DFT results

Within r²SCAN on HSE06 geometries, the Si$_{B}$–C$_{N}$ complex in hexagonal boron nitride (at the measured lattice, charge +1, spin 1/2, about Cs symmetry, nucleus: B with 2 N at 1.43 to 1.44 Å and 1 C at 1.51 Å, 1.51 Å from the atom with the most spin, mean of 2 alike) (remark: in a test radical the isotropic part was over 25% off the all-electron value) is found to have an isotropic hyperfine parameter a for ¹¹B of -22.4 MHz and a dipolar hyperfine coupling T of ¹¹B (A∥ = a$_{iso}$ + 2T) of 2.29 MHz.